DFT results

* silicon carbide [P6_3mc], Si-site P at an a-type TED, 4H stacking, [0001] line with b = 1/3⟨11-20⟩, glide on (1-100), lowest-energy reconstruction found for the core, single defect per 10.1 Å length of dislocation: HSE06 on r²SCAN geometries (remark: the same calculation in r2SCAN missed its lab check in Si; may not be converged with the cell's size; a better reconstructed core would probably bind less) binding energy to the dislocation (positive if they attract, Fermi level 0.97 eV above the valence band) 1.05 eV, binding energy to the dislocation (positive if they attract, Fermi level 1.89 eV above the valence band) 1.73 eV